Calculated properties

[r²SCAN] a-InGaZnO4 (low density, 5.53 g/cc), Ga atom (bonded to 4 O at 1.81 to 1.86 Å), defect-free, quenched sample 6 (remark: such values missed their lab check; a learned potential made the glass): ⁷¹Ga quadrupolar coupling constant C_Q = 7.5 MHz, electric field gradient asymmetry parameter = 0.50